Simulation summary

[r²SCAN] orthorhombic Al1 La2 Si3 (space group Imm2): absorptive part of the interband relative permittivity at 3 eV = 15, absorptive part of the interband relative permittivity at 5 eV = 8.2
[r2SCAN+rVV10] NiCoTe4 (space group P2/m): absorptive part of the interband relative permittivity at 3 eV = 11, absorptive part of the interband relative permittivity at 5 eV = 6.6
[r²SCAN] tetragonal Cu1 Rh3 Sn4 Sr2 (space group P-4m2): absorptive part of the interband relative permittivity at 0.5 eV = 90, absorptive part of the interband relative permittivity at 0.75 eV = 50, absorptive part of the interband relative permittivity at 1 eV = 29, absorptive part of the interband relative permittivity at 1.25 eV = 23, absorptive part of the interband relative permittivity at 1.5 eV = 14, absorptive part of the interband relative permittivity at 2 eV = 11
[r²SCAN] Zr4W3 (space group P6/mmm): absorptive part of the interband relative permittivity at 3 eV = 17, absorptive part of the interband relative permittivity at 5 eV = 11
[r²SCAN] rhombohedral Au2 Ni1 Sc4 Zn1 (space group R-3m): absorptive part of the interband relative permittivity at 3 eV = 7.9, absorptive part of the interband relative permittivity at 5 eV = 8.1
[r²SCAN] orthorhombic Pt4 Y1 (space group Imma): absorptive part of the interband relative permittivity at 3 eV = 15, absorptive part of the interband relative permittivity at 5 eV = 8.1
[r²SCAN] Sr6Sn2Ge (space group P-62m): absorptive part of the interband relative permittivity at 3 eV = 8.7, absorptive part of the interband relative permittivity at 5 eV = 4.6
[r²SCAN] Tb3WB7 (space group Cmcm): absorptive part of the interband relative permittivity at 0.5 eV = 56, absorptive part of the interband relative permittivity at 0.75 eV = 27, absorptive part of the interband relative permittivity at 1 eV = 23, absorptive part of the interband relative permittivity at 1.25 eV = 19, absorptive part of the interband relative permittivity at 1.5 eV = 15, absorptive part of the interband relative permittivity at 2 eV = 14
[r²SCAN] monoclinic C1 P1 Se2 Y4 (space group P2/m): absorptive part of the interband relative permittivity at 0.5 eV = 1.9, absorptive part of the interband relative permittivity at 0.75 eV = 1.8, absorptive part of the interband relative permittivity at 1 eV = 1.1, absorptive part of the interband relative permittivity at 1.25 eV = 0.66, absorptive part of the interband relative permittivity at 1.5 eV = 0.61, absorptive part of the interband relative permittivity at 2 eV = 5.1
[r²SCAN] orthorhombic Ca3 Ge7 Pd2 (space group Cmmm): absorptive part of the interband relative permittivity at 0.5 eV = 62, absorptive part of the interband relative permittivity at 0.75 eV = 48, absorptive part of the interband relative permittivity at 1 eV = 36, absorptive part of the interband relative permittivity at 1.25 eV = 31, absorptive part of the interband relative permittivity at 1.5 eV = 25, absorptive part of the interband relative permittivity at 2 eV = 15
[r²SCAN] tetragonal In8 Pt1 Sc2 (space group P4/mmm): absorptive part of the interband relative permittivity at 0.5 eV = 65, absorptive part of the interband relative permittivity at 0.75 eV = 43, absorptive part of the interband relative permittivity at 1 eV = 41, absorptive part of the interband relative permittivity at 1.25 eV = 37, absorptive part of the interband relative permittivity at 1.5 eV = 33, absorptive part of the interband relative permittivity at 2 eV = 27
[r²SCAN] rhombohedral Al7 Ta6 (space group R-3m): absorptive part of the interband relative permittivity at 3 eV = 17, absorptive part of the interband relative permittivity at 5 eV = 10
[r²SCAN] Ti2Mo (space group I4/mmm): absorptive part of the interband relative permittivity at 0.5 eV = 74, absorptive part of the interband relative permittivity at 0.75 eV = 57, absorptive part of the interband relative permittivity at 1 eV = 38, absorptive part of the interband relative permittivity at 1.25 eV = 27, absorptive part of the interband relative permittivity at 1.5 eV = 28, absorptive part of the interband relative permittivity at 2 eV = 26
[r2SCAN+rVV10] monoclinic Ir1 Te6 Ti2 (space group C2/m): absorptive part of the interband relative permittivity at 3 eV = 13, absorptive part of the interband relative permittivity at 5 eV = 6.2
[r²SCAN] cubic Ga16 Pt7 Ti6 (space group Fm-3m): absorptive part of the interband relative permittivity at 0.5 eV = 57, absorptive part of the interband relative permittivity at 0.75 eV = 49, absorptive part of the interband relative permittivity at 1 eV = 32, absorptive part of the interband relative permittivity at 1.25 eV = 24, absorptive part of the interband relative permittivity at 1.5 eV = 24, absorptive part of the interband relative permittivity at 2 eV = 30
[r²SCAN] monoclinic Mo1 V3 W1 (space group C2/m): absorptive part of the interband relative permittivity at 0.5 eV = 111, absorptive part of the interband relative permittivity at 0.75 eV = 49, absorptive part of the interband relative permittivity at 1 eV = 33, absorptive part of the interband relative permittivity at 1.25 eV = 28, absorptive part of the interband relative permittivity at 1.5 eV = 29, absorptive part of the interband relative permittivity at 2 eV = 27
[r²SCAN] rhombohedral Pt4 Th3 (space group R-3): absorptive part of the interband relative permittivity at 3 eV = 14, absorptive part of the interband relative permittivity at 5 eV = 11
[r²SCAN] rhombohedral Ca1 Sc1 Y2 (space group R3m): absorptive part of the interband relative permittivity at 3 eV = 7.2, absorptive part of the interband relative permittivity at 5 eV = 3.3
[r2SCAN+rVV10] monoclinic Sn1 Te5 Zr4 (space group C2/m): absorptive part of the interband relative permittivity at 0.5 eV = 17, absorptive part of the interband relative permittivity at 0.75 eV = 12, absorptive part of the interband relative permittivity at 1 eV = 16, absorptive part of the interband relative permittivity at 1.25 eV = 16, absorptive part of the interband relative permittivity at 1.5 eV = 13, absorptive part of the interband relative permittivity at 2 eV = 12
[r²SCAN] tetragonal Au6 Ca1 Ga1 (space group P4/mmm): absorptive part of the interband relative permittivity at 3 eV = 7.7, absorptive part of the interband relative permittivity at 5 eV = 5.3
[r²SCAN] tetragonal Pd2 Zn5 (space group P4/mbm): absorptive part of the interband relative permittivity at 3 eV = 10, absorptive part of the interband relative permittivity at 5 eV = 6.4
[r²SCAN] orthorhombic Ag3 Al1 Ga2 (space group Pmmn): absorptive part of the interband relative permittivity at 0.5 eV = 91, absorptive part of the interband relative permittivity at 0.75 eV = 59, absorptive part of the interband relative permittivity at 1 eV = 56, absorptive part of the interband relative permittivity at 1.25 eV = 55, absorptive part of the interband relative permittivity at 1.5 eV = 42, absorptive part of the interband relative permittivity at 2 eV = 24
[r²SCAN] tetragonal Ge3 In1 Pt4 Sr2 (space group P-4m2): absorptive part of the interband relative permittivity at 0.5 eV = 74, absorptive part of the interband relative permittivity at 0.75 eV = 48, absorptive part of the interband relative permittivity at 1 eV = 39, absorptive part of the interband relative permittivity at 1.25 eV = 23, absorptive part of the interband relative permittivity at 1.5 eV = 17, absorptive part of the interband relative permittivity at 2 eV = 15
[r²SCAN] monoclinic As3 Cu1 Hf1 La1 (space group P21/m): absorptive part of the interband relative permittivity at 3 eV = 11, absorptive part of the interband relative permittivity at 5 eV = 9.2
[r²SCAN] rhombohedral Al3 Ru4 Si1 (space group R-3m): absorptive part of the interband relative permittivity at 3 eV = 12, absorptive part of the interband relative permittivity at 5 eV = 6.9
[r2SCAN+rVV10] trigonal Ba1 Cu2 La1 Sb2 (space group P-3m1): absorptive part of the interband relative permittivity at 0.5 eV = 13, absorptive part of the interband relative permittivity at 0.75 eV = 5.5, absorptive part of the interband relative permittivity at 1 eV = 1.2, absorptive part of the interband relative permittivity at 1.25 eV = 2.4, absorptive part of the interband relative permittivity at 1.5 eV = 9.3, absorptive part of the interband relative permittivity at 2 eV = 21
[r²SCAN] tetragonal In1 Pd6 Ta1 (space group P4/mmm): absorptive part of the interband relative permittivity at 3 eV = 19, absorptive part of the interband relative permittivity at 5 eV = 6.9
[r²SCAN] tetragonal Au2 Mg4 Y1 (space group P42/mnm): absorptive part of the interband relative permittivity at 0.5 eV = 90, absorptive part of the interband relative permittivity at 0.75 eV = 70, absorptive part of the interband relative permittivity at 1 eV = 40, absorptive part of the interband relative permittivity at 1.25 eV = 31, absorptive part of the interband relative permittivity at 1.5 eV = 29, absorptive part of the interband relative permittivity at 2 eV = 13
[r²SCAN] Pd4Cu3Te (space group Fmmm): absorptive part of the interband relative permittivity at 3 eV = 11, absorptive part of the interband relative permittivity at 5 eV = 6.1
[r²SCAN] tetragonal Ag3 La4 Rh1 (space group P4/mmm): absorptive part of the interband relative permittivity at 0.5 eV = 89, absorptive part of the interband relative permittivity at 0.75 eV = 41, absorptive part of the interband relative permittivity at 1 eV = 22, absorptive part of the interband relative permittivity at 1.25 eV = 14, absorptive part of the interband relative permittivity at 1.5 eV = 13, absorptive part of the interband relative permittivity at 2 eV = 13
[r²SCAN] Hf2CoAs2 (space group P63/mmc): absorptive part of the interband relative permittivity at 0.5 eV = 24, absorptive part of the interband relative permittivity at 0.75 eV = 31, absorptive part of the interband relative permittivity at 1 eV = 31, absorptive part of the interband relative permittivity at 1.25 eV = 27, absorptive part of the interband relative permittivity at 1.5 eV = 28, absorptive part of the interband relative permittivity at 2 eV = 25
[r²SCAN] La4AgAl3 (space group P4/mmm): absorptive part of the interband relative permittivity at 3 eV = 10, absorptive part of the interband relative permittivity at 5 eV = 4.5